Calculated properties

r2SCAN run on Al4Pt3Sr2Si in P-4m2 finished: colour CIELAB (L*) = 86, colour CIELAB (a*) = -5, colour CIELAB (b*) = 8, colour CIELAB (C*) = 9
r2SCAN run on Al4AgLa5 in P4/mmm finished: colour CIELAB (L*) = 81, colour CIELAB (a*) = 4, colour CIELAB (b*) = -6, colour CIELAB (C*) = 7
r2SCAN run on In3Pt4Ba2 in Cmce finished: colour CIELAB (L*) = 76, colour CIELAB (a*) = 2, colour CIELAB (b*) = 4, colour CIELAB (C*) = 4
r2SCAN run on PtRh2Mg2Sc5 in P4/mbm finished: colour CIELAB (L*) = 77, colour CIELAB (a*) = 5, colour CIELAB (b*) = 5, colour CIELAB (C*) = 7
r2SCAN run on SnNi2La in Pnma finished: colour CIELAB (L*) = 78, colour CIELAB (a*) = 1, colour CIELAB (b*) = 5, colour CIELAB (C*) = 5
r2SCAN run on Cu3Y2 in Cmcm finished: colour CIELAB (L*) = 84, colour CIELAB (a*) = -1, colour CIELAB (b*) = 22, colour CIELAB (C*) = 22
r2SCAN run on Co2Zr2Sc in P4/mbm finished: colour CIELAB (L*) = 79, colour CIELAB (a*) = 0.00, colour CIELAB (b*) = -1, colour CIELAB (C*) = 1
r2SCAN run on h-zirconium ruthenium phosphide finished: colour CIELAB (L*) = 78, colour CIELAB (a*) = -1, colour CIELAB (b*) = 2, colour CIELAB (C*) = 2
r2SCAN run on Bi2Pd2Ca in P21/m finished: colour CIELAB (L*) = 73, colour CIELAB (a*) = 2, colour CIELAB (b*) = 5, colour CIELAB (C*) = 5
r2SCAN run on Y2RhPd3Ge4 in P-4m2 finished: colour CIELAB (L*) = 77, colour CIELAB (a*) = 4, colour CIELAB (b*) = 6, colour CIELAB (C*) = 7
r2SCAN run on AlCr2B2 in P4/mbm finished: colour CIELAB (L*) = 81, colour CIELAB (a*) = -3, colour CIELAB (b*) = 7, colour CIELAB (C*) = 8
r2SCAN run on Ir3MnV2 in Cmmm finished: colour CIELAB (L*) = 83, colour CIELAB (a*) = 0.00, colour CIELAB (b*) = 0.00, colour CIELAB (C*) = 0.00
r2SCAN run on Rh5NiMg6 in Immm finished: colour CIELAB (L*) = 81, colour CIELAB (a*) = 0.00, colour CIELAB (b*) = 3, colour CIELAB (C*) = 3
r2SCAN run on SrPtAu in Imma finished: colour CIELAB (L*) = 81, colour CIELAB (a*) = 1, colour CIELAB (b*) = 6, colour CIELAB (C*) = 6
r2SCAN run on In2ZnCu5 in P4/mmm finished: colour CIELAB (L*) = 78, colour CIELAB (a*) = -3, colour CIELAB (b*) = -5, colour CIELAB (C*) = 6
r2SCAN+rVV10 run on TaS5 in P21/m finished: colour CIELAB (L*) = 63, colour CIELAB (a*) = 0.00, colour CIELAB (b*) = 7, colour CIELAB (C*) = 7
r2SCAN run on ZnPd7 in I4/mmm finished: colour CIELAB (L*) = 85, colour CIELAB (a*) = 1, colour CIELAB (b*) = 3, colour CIELAB (C*) = 3
r2SCAN run on Ir3YSi7 in R-3c finished: colour CIELAB (L*) = 73, colour CIELAB (a*) = 1, colour CIELAB (b*) = -2, colour CIELAB (C*) = 2
r2SCAN run on Al3Ga2NiHf3 in P-62m finished: colour CIELAB (L*) = 78, colour CIELAB (a*) = -1, colour CIELAB (b*) = 0.00, colour CIELAB (C*) = 1
r2SCAN run on CuNaSe3 in C2/c finished: colour CIELAB (L*) = 64, colour CIELAB (a*) = 0.00, colour CIELAB (b*) = 14, colour CIELAB (C*) = 14
r2SCAN run on Ga2Ag3La in Cmmm finished: colour CIELAB (L*) = 81, colour CIELAB (a*) = -2, colour CIELAB (b*) = 6, colour CIELAB (C*) = 6
r2SCAN run on Cu2Pd3Ca in P6/mmm finished: colour CIELAB (L*) = 82, colour CIELAB (a*) = 1, colour CIELAB (b*) = 2, colour CIELAB (C*) = 3
r2SCAN run on RhCoCr2 in I4/mmm finished: colour CIELAB (L*) = 81, colour CIELAB (a*) = 1, colour CIELAB (b*) = -2, colour CIELAB (C*) = 2
r2SCAN run on Cu15Ni in P-6m2 finished: colour CIELAB (L*) = 85, colour CIELAB (a*) = 1, colour CIELAB (b*) = 5, colour CIELAB (C*) = 5
r2SCAN run on Y2Ni4InGe3 in P-4m2 finished: colour CIELAB (L*) = 75, colour CIELAB (a*) = 0.00, colour CIELAB (b*) = 9, colour CIELAB (C*) = 9
r2SCAN run on Mn3Zn5 in Cmmm finished: colour CIELAB (L*) = 80, colour CIELAB (a*) = 2, colour CIELAB (b*) = 1, colour CIELAB (C*) = 3
r2SCAN run on AlGa2Sc in P4/mmm finished: colour CIELAB (L*) = 86, colour CIELAB (a*) = -3, colour CIELAB (b*) = -1, colour CIELAB (C*) = 4
r2SCAN run on CaScMgPt2 in I-4m2 finished: colour CIELAB (L*) = 71, colour CIELAB (a*) = 0.00, colour CIELAB (b*) = 3, colour CIELAB (C*) = 3
r2SCAN run on Cu4Ni2La3 in C2/m finished: colour CIELAB (L*) = 79, colour CIELAB (a*) = 1, colour CIELAB (b*) = 0.00, colour CIELAB (C*) = 1
r2SCAN run on ZnRu2Zr3 in P4/mmm finished: colour CIELAB (L*) = 79, colour CIELAB (a*) = 0.00, colour CIELAB (b*) = 5, colour CIELAB (C*) = 5
r2SCAN run on Cu2MgY2 in Immm finished: colour CIELAB (L*) = 83, colour CIELAB (a*) = -1, colour CIELAB (b*) = 12, colour CIELAB (C*) = 12
r2SCAN run on Ca2Au3Zn4Ga in P-4m2 finished: colour CIELAB (L*) = 89, colour CIELAB (a*) = 0.00, colour CIELAB (b*) = 4, colour CIELAB (C*) = 4